Computed values

Crystal	Symmetry	Case	Theory	Remark	Result
TiTa4W5	P4/mmm	(110) surface, 9.0 Å film	HSE06	-	DOS near EF (about ±0.2 eV) 0.712 states/eV per atom
Eu2PBr	R-3m	(10-10) surface, 6.1 Å film	PBEsol	doubtful	DOS near EF (about ±0.2 eV) 2.248 states/eV per atom
Zr4CuGa	P4/mcc	(101) surface, 4.1 Å film	PBEsol	-	DOS near EF (about ±0.2 eV) 1.275 states/eV per atom
ZrTaC2	-	(010) slab, t ≈ 9 Å, outermost Ta atoms replaced with W	PBEsol	-	DOS near EF (about ±0.2 eV) 0.297 states/eV per atom
Cu2Al	-	(10-10) slab, film thickness ~11 Å, {211}-oriented with respect to the parent cubic axes, In in place of the outermost Al	r2SCAN	-	DOS near EF (about ±0.2 eV) 0.301 states/eV per atom
La4CoBi2	I4/mmm	-	PBEsol	-	DOS near EF (about ±0.2 eV) 0.819 states/eV per atom; shear modulus (VRH average) 25.25 GPa; Young's modulus E in the Hill approximation 65.72 GPa; elastic modulus C11 91.08 GPa; elastic modulus C12 33.49 GPa; elastic modulus C13 36.73 GPa
ZrAg2	I4/mmm	-	LDA	-	DOS near EF (about ±0.2 eV) 0.569 states/eV per atom; avg. Fermi velocity vF 2.470 10⁵ m/s
La2PtSe	R-3m	-	r2SCAN+SOC	-	DOS near EF (about ±0.2 eV) 0.500 states/eV per atom
L12 TiAl3	Pm-3m	(111) surface, 9.1 Å film	rev-vdW-DF2	-	DOS near EF (about ±0.2 eV) 0.406 states/eV per atom
WFe2Ni	I-4m2	(100) surface plane, d_slab = 3.6 Å	SOGGA	-	DOS near EF (about ±0.2 eV) 1.383 states/eV per atom; spin polarization near the Fermi level -47.21 %; largest single-site spin moment (m_max) 2.730 μB
Sc5Au4In	P4/mmm	(101) surface plane, d_slab = 6.6 Å	r2SCAN	-	DOS near EF (about ±0.2 eV) 0.752 states/eV per atom
MgYZn	P-62m	-	vdW-DF3-opt2	-	DOS near EF (about ±0.2 eV) 0.811 states/eV per atom
ordered InAs0.2Sb0.8	R-3m	(11-20) surface plane, d_slab = 6.3 Å	HSE06	doubtful	DOS near EF (about ±0.2 eV) 0.330 states/eV per atom
V2WSi6	C222	(001) surface plane, d_slab = 6.4 Å	HISS	-	DOS near EF (about ±0.2 eV) 0.536 states/eV per atom
Sc8InS4	I4/m	(101) surface plane, d_slab = 3.4 Å	HSE06	-	DOS near EF (about ±0.2 eV) 0.514 states/eV per atom
Ta5W4Ru	P4/mmm	(110) surface, 4.5 Å film	r2SCAN+SOC	-	DOS near EF (about ±0.2 eV) 1.223 states/eV per atom